Calculated properties

With PBEsol+DMFT at 600 K with a fixed double counting, we obtain for orthorhombic Zr<sub>3</sub>Mn<sub>4</sub>Ge<sub>4</sub> (space group No. 71) a share of the density of states projected onto magnetic ions at the poorer gap edge in dynamical mean-field theory (0 if there is no gap or a wide band sets it) of 0.00 %.